Simulation summary

C15H10BrClO3S (P-1) by r2SCAN+rVV10 → electric field gradient Vzz at S 1.37 ×10²¹ V/m², EFG asymmetry parameter η at the S site 0.13, magnitude of CQ(S) 2.29 MHz, S NQR frequency ν_NQR (highest line) 1.15 MHz, electric field gradient Vzz at Br 75.9 ×10²¹ V/m², EFG asymmetry parameter η at the Br site 0.08
HoMoB4 (Pbam) by r2SCAN meta-GGA → electric field gradient Vzz at Mo -2.98 ×10²¹ V/m², EFG asymmetry parameter η at the Mo site 0.40, magnitude of CQ(Mo) 1.59 MHz, Mo NQR frequency ν_NQR (highest line) 0.462 MHz
triclinic C5H7CdCl2N3O3 (P-1, triclinic) by r2SCAN+rVV10 → electric field gradient Vzz at Cd -4.78 ×10²¹ V/m², EFG asymmetry parameter η at the Cd site 0.39
rhombohedral Br8La6Se (R-3, rhombohedral) by r2SCAN+rVV10 → electric field gradient Vzz at La -5.02 ×10²¹ V/m², EFG asymmetry parameter η at the La site 0.20, magnitude of CQ(La) 25.0 MHz, La NQR frequency ν_NQR (highest line) 5.34 MHz, electric field gradient Vzz at Se 1.27 ×10²¹ V/m², EFG asymmetry parameter η at the Se site 0.00
GdYO2(OH)2 (Pm) by r2SCAN meta-GGA → electric field gradient Vzz at Gd -3.41 ×10²¹ V/m², EFG asymmetry parameter η at the Gd site 0.59, magnitude of CQ(Gd) 105 MHz, Gd NQR frequency ν_NQR (highest line) 55.2 MHz, electric field gradient Vzz at Y -2.09 ×10²¹ V/m², EFG asymmetry parameter η at the Y site 0.63
C19H11BrN2O3 (P-1) by r2SCAN+rVV10 → electric field gradient Vzz at Br 72.9 ×10²¹ V/m², EFG asymmetry parameter η at the Br site 0.09, magnitude of CQ(Br) 544 MHz, Br NQR frequency ν_NQR (highest line) 272 MHz
rhombohedral manganese ruthenium sulfide Mn3RuS6 (R-3, rhombohedral) by r2SCAN meta-GGA → electric field gradient Vzz at Ru -1.58 ×10²¹ V/m², EFG asymmetry parameter η at the Ru site 0.00, magnitude of CQ(Ru) 17.5 MHz, Ru NQR frequency ν_NQR (highest line) 5.26 MHz, electric field gradient Vzz at S 3.83 ×10²¹ V/m², EFG asymmetry parameter η at the S site 0.12
CaCu5Al2 (Immm) by r2SCAN meta-GGA → electric field gradient Vzz at Ca -2.06 ×10²¹ V/m², EFG asymmetry parameter η at the Ca site 0.73, magnitude of CQ(Ca) 2.04 MHz, Ca NQR frequency ν_NQR (highest line) 0.411 MHz, electric field gradient Vzz at Al -2.31 ×10²¹ V/m², EFG asymmetry parameter η at the Al site 0.45
orthorhombic Mo-Ir-Pt compound MoIr2Pt (Ama2, orthorhombic) by r2SCAN meta-GGA → electric field gradient Vzz at Mo -2.11 ×10²¹ V/m², EFG asymmetry parameter η at the Mo site 0.35, magnitude of CQ(Mo) 1.12 MHz, Mo NQR frequency ν_NQR (highest line) 0.329 MHz
triclinic lithium manganese chloride LiMnCl4 (P-1, triclinic) by r2SCAN+U+rVV10 → electric field gradient Vzz at Li -0.034 ×10²¹ V/m², EFG asymmetry parameter η at the Li site 0.63, magnitude of CQ(Li) 0.033 MHz, Li NQR frequency ν_NQR (highest line) 0.018 MHz, electric field gradient Vzz at Mn -0.72 ×10²¹ V/m², EFG asymmetry parameter η at the Mn site 0.38
RbMnH3 (P63/mmc) by r2SCAN meta-GGA → electric field gradient Vzz at Rb 2.71 ×10²¹ V/m², EFG asymmetry parameter η at the Rb site 0.01, magnitude of CQ(Rb) 8.76 MHz, Rb NQR frequency ν_NQR (highest line) 4.38 MHz, electric field gradient Vzz at Mn -3.63 ×10²¹ V/m², EFG asymmetry parameter η at the Mn site 0.01
tetragonal magnesium platinum niobium oxide MgPtNbO6 (P4_2nm, tetragonal) by r2SCAN meta-GGA → electric field gradient Vzz at Mg 0.59 ×10²¹ V/m², EFG asymmetry parameter η at the Mg site 0.42, magnitude of CQ(Mg) 2.86 MHz, Mg NQR frequency ν_NQR (highest line) 0.829 MHz, electric field gradient Vzz at Nb 3.58 ×10²¹ V/m², EFG asymmetry parameter η at the Nb site 0.39
rhombohedral La-Pt-In compound LaPt9In2 (R-3m, rhombohedral) by r2SCAN meta-GGA → electric field gradient Vzz at La 12.6 ×10²¹ V/m², EFG asymmetry parameter η at the La site 0.00, magnitude of CQ(La) 62.8 MHz, La NQR frequency ν_NQR (highest line) 13.5 MHz, electric field gradient Vzz at In -2.25 ×10²¹ V/m², EFG asymmetry parameter η at the In site 0.00
trigonal lithium manganese plutonium oxide LiMnPuO6 (P-31c, trigonal) by r2SCAN+U → electric field gradient Vzz at Li -0.008 ×10²¹ V/m², EFG asymmetry parameter η at the Li site 0.00, magnitude of CQ(Li) 0.0074 MHz, Li NQR frequency ν_NQR (highest line) 0.0037 MHz, electric field gradient Vzz at Mn -0.37 ×10²¹ V/m², EFG asymmetry parameter η at the Mn site 0.00
RbSnSeS2 (P-1) by r2SCAN+rVV10 → electric field gradient Vzz at Rb 2.34 ×10²¹ V/m², EFG asymmetry parameter η at the Rb site 0.19, magnitude of CQ(Rb) 7.57 MHz, Rb NQR frequency ν_NQR (highest line) 3.81 MHz, electric field gradient Vzz at Sn -6.04 ×10²¹ V/m², EFG asymmetry parameter η at the Sn site 0.61
EuBi2S4 (Pnma) by r2SCAN meta-GGA → electric field gradient Vzz at Eu -3.45 ×10²¹ V/m², EFG asymmetry parameter η at the Eu site 0.56, magnitude of CQ(Eu) 75.2 MHz, Eu NQR frequency ν_NQR (highest line) 21.4 MHz
tetragonal Ta-Pt-Al compound TaPtAl (I4mm, tetragonal) by r2SCAN meta-GGA → electric field gradient Vzz at Ta 13.5 ×10²¹ V/m², EFG asymmetry parameter η at the Ta site 0.00, magnitude of CQ(Ta) 1037 MHz, Ta NQR frequency ν_NQR (highest line) 222 MHz, electric field gradient Vzz at Al -0.99 ×10²¹ V/m², EFG asymmetry parameter η at the Al site 0.00
monoclinic C4H5FO2 (P2_1/c, monoclinic) by r2SCAN+rVV10 → electric field gradient Vzz at F 23.8 ×10²¹ V/m², EFG asymmetry parameter η at the F site 0.36
wurtzite MgTe (P6_3mc, hexagonal) by r2SCAN+rVV10 → electric field gradient Vzz at Mg 0.044 ×10²¹ V/m², EFG asymmetry parameter η at the Mg site 0.00, magnitude of CQ(Mg) 0.213 MHz, Mg NQR frequency ν_NQR (highest line) 0.064 MHz, electric field gradient Vzz at Te 0.194 ×10²¹ V/m², EFG asymmetry parameter η at the Te site 0.00
tetragonal AsHfSi (P4/nmm, tetragonal) by r2SCAN meta-GGA → electric field gradient Vzz at Hf 2.84 ×10²¹ V/m², EFG asymmetry parameter η at the Hf site 0.00, magnitude of CQ(Hf) 232 MHz, Hf NQR frequency ν_NQR (highest line) 49.6 MHz, electric field gradient Vzz at Si -5.32 ×10²¹ V/m², EFG asymmetry parameter η at the Si site 0.00
tetragonal copper chromium oxide Cu2CrO4 (I4_1/amd, tetragonal) by r2SCAN+U → electric field gradient Vzz at Cu -12.3 ×10²¹ V/m², EFG asymmetry parameter η at the Cu site 0.09, magnitude of CQ(Cu) 65.7 MHz, Cu NQR frequency ν_NQR (highest line) 32.9 MHz, electric field gradient Vzz at Cr -1.36 ×10²¹ V/m², EFG asymmetry parameter η at the Cr site 0.00
tetragonal yttrium protactinium vanadium oxide YPaV2O8 (I-4m2, tetragonal) by r2SCAN meta-GGA → electric field gradient Vzz at Y 2.15 ×10²¹ V/m², EFG asymmetry parameter η at the Y site 0.00
SrCaSn2 (Pmc21) by r2SCAN meta-GGA → electric field gradient Vzz at Sr 2.87 ×10²¹ V/m², EFG asymmetry parameter η at the Sr site 0.38, magnitude of CQ(Sr) 21.2 MHz, Sr NQR frequency ν_NQR (highest line) 3.49 MHz, electric field gradient Vzz at Ca 1.09 ×10²¹ V/m², EFG asymmetry parameter η at the Ca site 0.32
rhombohedral rubidium sodium barium antimonide Rb2Na2BaSb2 (R-3m, rhombohedral) by r2SCAN+rVV10 → electric field gradient Vzz at Sb 0.34 ×10²¹ V/m², EFG asymmetry parameter η at the Sb site 0.00, magnitude of CQ(Sb) 4.50 MHz, Sb NQR frequency ν_NQR (highest line) 1.35 MHz